compound; space group; method; result
As1 Ba2 I1; R-3m; a fit to the RPA's screening (on r2SCAN's bands); range-separation parameter μ 1.13 Å⁻¹
Cu1 Gd2 Ge6; C2/m; r2SCAN+rVV10; "volumetric mass density 7.77 g/cm3; ΔE vs. competing phases -22 meV per atom; E_coh per atom 4.65 eV atom⁻¹; DOS(E_F) 0.19 per eV per atom"
Hg1 I6 Pt2; P1; r²SCAN; volume 39.4 Å³/atom
Ca1 Mn2 O6 Sr1; P-6m2; r2SCAN+U; heat of formation -2.44 eV atom⁻¹
bismuth tetroxide; C2/c; r²SCAN; net magnetic moment μ 0.00 μB per atom
K2 O4 Tl1 V1; Ccc2; HSE; computed energy band gap 2.81 eV
Co4 K1 O8; P21/m; HSE; "computed E_g^dir 1.59 eV; volumetric mass density 5.33 g/cm3"
sodium periodate; P21/c; GGA-PBEsol; net magnetic moment μ 0.00 μB per atom
In1 Rh1 Sm1; P-62m; GGA-PBE; "volumetric mass density 9.16 g/cm3; ΔE vs. competing phases -62 meV per atom; DOS(E_F) 0.74 per eV per atom"
Cu2 Pb1 S2; I4/mmm; HSEsol; "computed E_g^dir 0.91 eV; volumetric mass density 7.62 g/cm3; ΔE vs. competing phases 36 meV per atom"
LiPtAu2O4; C2/m; r²SCAN; heat of formation -0.70 eV atom⁻¹
calcite-type aluminum orthoborate; -; PBE0; computed energy band gap 8.75 eV